{"compound": "wurtzite SiC", "method": "r2SCAN+rVV10", "density [g/cc]": 3.23, "E_hull (compound itself excluded from the hull) [meV atom⁻¹]": -319, "cohesive energy [eV/atom]": 6.58, "measured": "density = 3.2 g/cm³ (2H wurtzite, single crystal, X-ray density, X-ray diffraction); SiC (phase not stated): cohesive energy = 283 kcal/mol (heat of vaporization)"}
{"compound": "tetragonal Ti16N17 (titanium nitride)", "space_group": "I4/m, tetragonal", "method": "r2SCAN+rVV10", "density [g/cc]": 5.25, "E_hull (compound itself excluded from the hull) [meV atom⁻¹]": 8, "cohesive energy [eV/atom]": 6.84, "Fermi-level density of states [per eV per atom]": 0.34}
{"compound": "Ca2Sc3Ge3", "space_group": "P63/mcm", "method": "r2SCAN", "density [g/cc]": 3.92, "E_hull (compound itself excluded from the hull) [meV atom⁻¹]": 122, "cohesive energy [eV/atom]": 4.22, "Fermi-level density of states [per eV per atom]": 0.15}
{"compound": "orthorhombic La3As2Se", "space_group": "Immm, orthorhombic", "method": "r2SCAN", "density [g/cc]": 6.10, "E_hull (compound itself excluded from the hull) [meV atom⁻¹]": -5, "cohesive energy [eV/atom]": 5.38, "Fermi-level density of states [per eV per atom]": 0.31}